DFT results

We ran r2SCANh on W2CaO6 (Pnma, No. 62) (remark: the magnetic order is undecided) and found that its E(lowest non-FM order) − E(FM) is 5 meV per magnetic atom.